Computed values

- triclinic RuAg₈Sb₇S₈ (P1, No. 1): r2SCAN+rVV10 formation energy -0.03 eV per atom